Calculated properties

a-HfO2 (6.7 OH/nm²), (cyclopentadienyl)tris(dimethylamido)zirconium adsorbed on a full inhibitor layer of butanethiol (bound by BuSH + OH* → C4H9S* + H2O; 3.3 per nm²), slab cell with a surface area of 1.19 nm²; r²SCAN+rVV10 (remark: not checked against measurements; one patch of a glass that a learned potential made); molecular adsorption energy (negative if bound) -0.81 eV